* 3-monolayer-thick MoS2 film stacked AbA/BcB/AbA, site letters run upward through the stack, cations lowercase and anions uppercase: optB86b-vdW (remark: not checked against measurements) in-plane lattice parameter a constrained to the monolayer value 3.161 Å, interlayer binding energy per van der Waals gap 25.18 meV Å⁻², electrostatic potential step Δφ across the slab (vacuum above minus below) 0.0 mV, P_2D (out of plane, positive upward) 0.000 pC/m
* a 4-layer stack of MoSe2 in AbA CaC AcA CaC stacking, sites lettered from the bottom, anions in capitals: r2SCAN+rVV10 in-plane lattice parameter a constrained to the monolayer value 3.302 Å
* 5-layer stack of WS2 in AbA CaC AcA BaB AbA stacking, site letters run upward through the stack, cations lowercase and anions uppercase: rev-vdW-DF2 (remark: not checked against measurements) in-plane lattice parameter a constrained to the monolayer value 3.170 Å, interlayer binding energy per van der Waals gap 22.71 meV Å⁻², electrostatic potential step Δφ across the slab (vacuum above minus below) 122.4 mV, P_2D (out of plane, positive upward) 1.084 pC/m
* 5-layer stack of WSe2 in AbA CaC BcB AbA BaB stacking, site letters run upward through the stack, cations lowercase and anions uppercase: r2SCAN+rVV10 in-plane lattice parameter a constrained to the monolayer value 3.303 Å
* a parallel bilayer of MoSe2 on WSe2 sliding from AbA BcB to AbA CaC stacking, sites lettered from the bottom, anions in capitals, strained to a common lattice: LDA (remark: not checked against measurements) lattice parameter a 3.248 Å, Δ(V_vac,top − V_vac,bottom) 136.3 mV, switchable 2D polarization (half the absolute change in out-of-plane dipole moment per unit area) 0.603 pC/m, sliding barrier (out of AbA BcB stacking) 20.34 meV per unit cell, sliding barrier per area (out of AbA BcB stacking) 2.226 meV/Å², barrier to interlayer sliding (initial stacking AbA CaC) 18.60 meV per unit cell
* 5-layer stack of BN in Ab Ca Ab Ca Ab stacking, site letters run upward through the stack, cations lowercase and anions uppercase: rev-vdW-DF2 (remark: not checked against measurements) in-plane lattice parameter a constrained to the monolayer value 2.509 Å, interlayer binding energy per van der Waals gap 21.33 meV Å⁻², electrostatic potential step Δφ across the slab (vacuum above minus below) 0.0 mV, P_2D (out of plane, positive upward) 0.000 pC/m
* 4-layer stack of H-MoTe2 in AbA BcB AbA BaB stacking, site letters run upward through the stack, cations lowercase and anions uppercase: rev-vdW-DF2 (remark: not checked against measurements) in-plane lattice parameter a constrained to the monolayer value 3.523 Å, interlayer binding energy per van der Waals gap 23.21 meV Å⁻², electrostatic potential step Δφ across the slab (vacuum above minus below) -0.3 mV, P_2D (out of plane, positive upward) -0.003 pC/m
* a 4-layer stack of InSe in AbbA CaaC AbbA BaaB stacking, sites lettered from the bottom, anions in capitals: rev-vdW-DF2 (remark: not checked against measurements) in-plane lattice parameter a constrained to the monolayer value 4.035 Å, interlayer binding energy per van der Waals gap 15.74 meV Å⁻², electrostatic potential step Δφ across the slab (vacuum above minus below) -1.4 mV, P_2D (out of plane, positive upward) -0.012 pC/m